Calculated properties

a-In–Ga–Zn–O with cation ratio In:Ga:Zn = 3:2:1, In atom (with a share of the trapped electrons; neighbours O at 2.21, 2.26, 2.34 and 2.54 Å; nearest metal Ga at 3.19 Å; 1.75 Å from the defect) at an O vacancy (charge 0; the missing O was bonded to 1 In, 1 Ga and 1 Zn; nearest metals In at 1.8 Å, Ga at 2.5 Å, Zn at 2.6 Å, Zn at 2.7 Å and In at 3.3 Å) by r2SCAN ΔSCF (remark: not checked against measurements; a learned potential made the glass; it may ionize in a larger cell) → In 3d XPS binding energy shift vs. the mean over In atoms in the defect-free film -0.89 eV
indium zinc oxide (amorphous, 2 In per 1 Zn), In atom (neighbours O at 2.10, 2.12, 2.15, 2.29 and 2.58 Å; H at 1.99 Å; nearest metal In at 3.25 Å; 1.99 Å from the defect) at interstitial H (charge -1; as H on metal; nearest metals In at 2.0 Å, In at 2.1 Å, In at 2.8 Å, In at 3.0 Å and Zn at 3.0 Å) by r2SCAN ΔSCF (remark: not checked against measurements; a learned potential made the glass; usually not the lowest form at this charge; includes a lasting rearrangement of the glass; without the cell's charged background, about 0.2 eV higher per unit of positive charge) → In 3d XPS binding energy shift vs. the mean over In atoms in the defect-free film -0.08 eV
amorphous In-Ga-Zn oxide (In:Ga:Zn = 2:3:1), metal atom (of those within 4 Å) whose 1s level changes most at interstitial H (charge +1) by r2SCAN ΔSCF (remark: not checked against measurements; a learned potential made the glass; without the cell's charged background, about 0.2 eV higher per unit of positive charge; some sites aren't minima in HSE06; some sites include a lasting rearrangement of the glass) → mean shift in In 3d core-electron binding energy (ΔCEBE) across 12 sites where the atom is indium, measured from that element's average in the defect-free film 0.15 eV, In 3d XPS binding-energy shift from the element's average in the defect-free film (lowest of 12 sites occupied by In) -0.21 eV, highest In 3d core-level shift among 12 In sites, relative to the mean In 3d binding energy of the defect-free film 0.65 eV, In 3d XPS binding-energy shift from the element's average in the defect-free film (mean over the 3 sites 5-fold coordinated by O) 0.33 eV, In 3d XPS binding-energy shift from the element's average in the defect-free film (mean over the 8 sites 6-fold coordinated by O) 0.10 eV
amorphous In-Ga oxide (In:Ga = 1:2), In atom (with a share of the trapped electrons; neighbours O at 2.19, 2.19, 2.27, 2.36 and 2.40 Å; nearest metal Ga at 2.74 Å; 2.23 Å from the defect) at an O vacancy holding one H (charge -1; as H on metal; the missing O was bonded to 1 In and 2 Ga; nearest metals Ga at 1.7 Å, Ga at 1.9 Å, In at 2.2 Å, In at 3.2 Å and Ga at 3.5 Å) by LAK ΔSCF on r2SCAN geometries (remark: not checked against measurements; a learned potential made the glass; the structure isn't a minimum in HSE06; metals trap two of the electrons, and in HSE06 such forms are almost never as stable as charge +1; without the cell's charged background, about 0.2 eV higher per unit of positive charge) → In 3d XPS binding energy shift vs. the mean over In atoms in the defect-free film -0.48 eV
amorphous In₂O₃ capped with amorphous HfO₂, In atom (bonded to 4 O at 2.04 to 2.20 Å and 2 F at 2.30 to 2.37 Å; bonded to the added F; 4.4 Å into the amorphous In2O3 from the interface) at an O vacancy with added 2 F (charge 0; 5.5 Å into the amorphous In2O3 from the interface) in a stack by r2SCAN ΔSCF on HSE06 geometries (remark: atoms' shifts narrowly missed their lab check; one small model of the interface; includes a wider rearrangement of the stack) → In 3d core-level shift with respect to the mean binding energy in the interior of a-In₂O₃ without the defect 0.27 eV
In₂O₃ in the amorphous state, In atom (neighbours O at 2.10, 2.11, 2.14, 2.16 and 2.25 Å; nearest metal In at 3.23 Å; 2.61 Å from the defect) at interstitial H (charge +1; as a hydroxyl; nearest metals In at 2.6 Å, In at 2.7 Å, In at 2.7 Å, In at 2.9 Å and In at 2.9 Å) by r2SCAN ΔSCF (remark: not checked against measurements; a learned potential made the glass; without the cell's charged background, about 0.2 eV higher per unit of positive charge) → In 3d XPS binding energy shift vs. the mean over In atoms in the defect-free film 0.31 eV
a-InGaZnO₄ (cooling rate 3 K/ps), metal atom (of those within 4 Å) whose 1s level changes most at interstitial H (charge +1) by HSE06 ΔSCF on r2SCAN geometries (remark: not checked against measurements; a learned potential made the glass; without the cell's charged background, about 0.2 eV higher per unit of positive charge; some sites include a lasting rearrangement of the glass) → In 3d XPS binding-energy shift from the element's average in the defect-free film (mean over the 9 sites 5-fold coordinated by O) 0.32 eV, In 3d XPS binding-energy shift from the element's average in the defect-free film (mean over the 9 sites 6-fold coordinated by O) 0.08 eV